In1 Sb1 Se1 Te2, sheet, fixed BiSbSeTe2 cell / HSE03 / calculated lowest direct band-gap energy E_dir 1.026 eV